Calculated properties

trigonal As1 Ga1 In1 P1 (space group P3m1, #156), (11$\bar{2}$0) slab, 4.1 Å film
functional: DFT (PBEsol)
surface energy: 0.5 J/m²

BaGeO3 (space group P212121), (001) surface, 12.8 Å film
functional: DFT (PBEsol)
surface energy: 0.4 J/m²

tetragonal Nb1 O6 Ru1 Sr2 (space group I4/m, #87), (100) slab, 11.1 Å film
functional: MACE-MPA-0 (machine-learned potential)
surface energy: 1.1 J/m²

orthorhombic Ge2 Ni1 Ti1 (space group Pmn2$_{1}$, #31), (100) slab, 9.7 Å film
functional: MACE-MPA-0 (machine-learned potential)
surface energy: 1.2 J/m²

Nb2V2CN3 (space group Imm2), (100) surface, 4.3 Å film
functional: MACE-MPA-0 (machine-learned potential)
surface energy: 2.2 J/m²

monoclinic As1 Ga1 In4 P4 (space group Cm, #8), (010) slab, 8.2 Å film
functional: DFT (PBEsol)
surface energy: 0.7 J/m²

orthorhombic Pd1 Pt1 Si2 (space group Pmc2$_{1}$, #26), (010) slab, 6.1 Å film
functional: revPBE
remark: doubtful: it includes the strain energy of another functional's geometry
surface energy: 1.8 J/m²

WGeSi (space group Cm), (010) surface, 9.2 Å film
functional: DFT (r2SCAN)
remark: doubtful: it includes the strain energy of another functional's geometry
surface energy: 2.1 J/m²

Hg (space group P63/mmc), (11-20) surface, 6.5 Å film
functional: DFT (PBEsol)
surface energy: 0.3 J/m²

rhombohedral B1 In1 P2 (space group R3m, #160), (11$\bar{2}$0) slab, 5.4 Å film
functional: DFT (r2SCAN)
surface energy: 0.2 J/m²

anatase-type ZrO$_{2}$ (space group I4$_{1}$/amd, #141), (100) slab, 10.1 Å film
functional: rSCAN
remark: doubtful: it includes the strain energy of another functional's geometry
surface energy: 1.1 J/m²
observed: ZrO2 (amorphous): mean surface energy 0.7 J/m² (surface enthalpy, derived from calorimetric data)

hexagonal close-packed Rh, (0001) slab, 10.8 Å film
functional: rSCAN
remark: doubtful: it includes the strain energy of another functional's geometry
surface energy: 2.1 J/m²

tetragonal ordered Na$_{0.5}$Li$_{0.5}$Cl (space group P4/mmm, #123), (110) slab, 13.4 Å film
functional: DFT (PBEsol)
surface energy: 0.1 J/m²

trigonal Ga2 N1 P1 (space group P3m1, #156), (11$\bar{2}$0) slab, 7.1 Å film
functional: PET-OMat-S (machine-learned potential)
surface energy: 0.3 J/m²

orthorhombic Ag3 P1 S4 (space group Pmn2$_{1}$, #31), (100) slab, 3.8 Å film
functional: DFT (PBE)
remark: doubtful: it includes the strain energy of another functional's geometry
surface energy: 0.3 J/m²

hexagonal Co2 Fe1 (space group P$\bar{6}$m2, #187), (11$\bar{2}$0) slab, 7.3 Å film
functional: DFT (PBEsol)
surface energy: 2.7 J/m²